First-principles data

Formula; Symmetry; Case; Theory; Remark; ΔE_sub [eV]
CuAu-type copper indium disulfide; -; As_S defect, 1 in every 16 substituted; SevenNet-l3i5+D3(BJ) (machine-learned potential); -; 1.3
kesterite copper zinc tin selenide; -; Ge_Sn defect, 1 in every 4 substituted; vdW-DF-cx; doubtful: it includes the strain energy of another functional's geometry; 0.3
Mg₄NiZn; No. 69; Sn_Zn defect, 1 in every 4 substituted; r²SCAN; -; -0.2
chalcopyrite ZnGeAs2; I-42d; Ir substituting for Zn, 1 in 8; MACE-MPA-0 (machine-learned potential); -; 0.9
Ca₂Pt₃CuAl₄; No. 21; Ni_Al defect (site 1 of 3), 1 in every 12 substituted; GGA-PBEsol; -; 1.4
Ge₈Si₅C₃; No. 8; As_Si defect (site 1 of 5), 1 in every 15 substituted; BEEF-vdW; doubtful: it includes the strain energy of another functional's geometry; 0.7
Sc2Rh5B2Si; P4/mbm; Ga substituting for B, 1 in 8; GGA-PBEsol; -; 1.1
WNi₇; No. 187; Co_Ni defect (site 3 of 3), 1 in every 21 substituted; PET-OMat-S (machine-learned potential); -; 0.2
AgCd2InSe4; I-42m; Hg substituting for Ag, 1 in 4; HSE06; -; 0.9
beta-Ti₃Au; -; Pt_Ti defect, 1 in every 24 substituted; GGA-PBEsol; -; -1.1
ZrNi₂In₅; No. 12; Co_Ni defect, 1 in every 8 substituted; HSE06; -; 1.4
SrLaNiO₄; No. 107; Si_Ni defect, 1 in every 5 substituted; r²SCAN; -; -5.5
cubic Y2O3; Ia-3; Au substituting for Y (site 1 of 2), 1 in 16; GGA-PBEsol; -; 10.5
Hf₆CoP₂; No. 157; Nb_Hf defect (14-fold site), 1 in every 18 substituted; GAM; -; 0.0
BaSrSn₂Se₄; No. 10; Ge_Sn defect (site 1 of 2), 1 in every 8 substituted; GGA-PBEsol; -; 0.7
NaCl-type stannous selenide; -; Li_Sn defect, 1 in every 16 substituted; HSE06; doubtful; -1.4
KNaCuAs; No. 11; Zn_Cu defect, 1 in every 8 substituted; r²SCAN; -; 0.5
SnGe₁₁; No. 8; Sb_Sn defect, 1 in every 4 substituted; GGA-PBEsol; -; 0.5
Ba2AuAg3Sn4; P-4m2; Pd substituting for Au, 1 in 4; PET-MAD-S 1.6 (machine-learned potential); -; -0.3
Cu2SiO3; Cmc21; Al substituting for Si, 1 in 6; GGA-PBEsol; -; 0.3
Co₂AlSi₂; No. 164; Mo_Co defect, 1 in every 12 substituted; GGA-PBEsol; -; 2.8
B11 TiAg; No. 129; Y_Ti defect, 1 in every 16 substituted; TPSS; doubtful: it includes the strain energy of another functional's geometry; 0.8
Sc4As3Te; P63/mmc; P substituting for As (site 1 of 2), 1 in 18; BEEF-vdW; doubtful: it includes the strain energy of another functional's geometry; -0.3
Ta₂V₃Rh; No. 194; Ti_Ta defect, 1 in every 12 substituted; HSE06; -; 0.1